Calculated properties

Crystal, Space group, Case, Functional, Remark, Result
Ti2FeRh5B2, #127, "neutral point defect V_B, 40-atom cell", r2SCAN, "doubtful: the cells may be in different spin or electronic states, so their differences needn't come from the stated change", DOS within ~0.4 eV of EF 0.604 states/eV per atom; spin polarisation near the Fermi level -8.73 %; net μ_spin per cell 20.48 μ_B
Ag4Sn3Se8, #166, "neutral point defect Se_Sn, 30-atom cell", PBEsol, -, DOS within ~0.4 eV of EF 0.322 states/eV per atom
ordered W0.75Mo0.25C, #187, "neutral point defect V_Mo, 32-atom cell", r2SCAN, -, DOS within ~0.4 eV of EF 0.210 states/eV per atom
A15 trimolybdenum silicide, -, -, LDA, "doubtful: the average over energy may be far from the value at the Fermi level itself, and can even change the other way", DOS within ~0.4 eV of EF 0.494 states/eV per atom
VW4O12, I4/mmm, -, PBEsol, -, DOS within ~0.4 eV of EF 0.309 states/eV per atom; spin polarisation near the Fermi level 26.21 %; max. atomic spin moment ms 1.995 μ_B
U2RuC2, #139, "point defect B_C, 1 in 10", BEEF-vdW, -, DOS within ~0.4 eV of EF 1.427 states/eV per atom; spin polarisation near the Fermi level 35.61 %; net μ_spin per cell 5.44 μ_B; max. atomic spin moment ms 0.804 μ_B
Fe7Co2, #164, -, PBEsol, -, DOS within ~0.4 eV of EF 0.765 states/eV per atom; spin polarisation near the Fermi level 8.60 %; max. atomic spin moment ms 2.584 μ_B
V4MoAl, P4/mmm, "Tl substituting for Al, 1 in 4", LAK, -, DOS within ~0.4 eV of EF 0.884 states/eV per atom
MgSc2In, #47, "neutral point defect V_In, 32-atom cell", TM, -, DOS within ~0.4 eV of EF 0.986 states/eV per atom
Ta2Mo3C2N3, #156, "point defect Nb_Mo (site 1 of 3), 1 in 12", r2SCAN, -, DOS within ~0.4 eV of EF 0.187 states/eV per atom
CaCo3V4O12, #204, "neutral point defect v_V, 40-atom cell", r2SCAN, doubtful, DOS within ~0.4 eV of EF 0.248 states/eV per atom; spin polarisation near the Fermi level 65.46 %; net μ_spin per cell 21 μ_B; max. atomic spin moment ms 2.496 μ_B
monoclinic Pt3Si, -, "point defect Ir_Pt (site 2 of 3), 1 in 24", PBEsol, -, DOS within ~0.4 eV of EF 0.376 states/eV per atom
Hf4AuZnC2, #187, -, HSE06, -, DOS within ~0.4 eV of EF 0.446 states/eV per atom
ZrI2Cl, #40, "point defect Ta_Zr, 1 in 8", HSE12, doubtful, DOS within ~0.4 eV of EF 0.169 states/eV per atom
InGa2N2As, Imm2, "neutral Ga vacancy (next to 4 N), 30-atom cell", HSE06, -, DOS within ~0.4 eV of EF 0.104 states/eV per atom
La2YSb2, #127, -, HSE06, -, DOS within ~0.4 eV of EF 0.701 states/eV per atom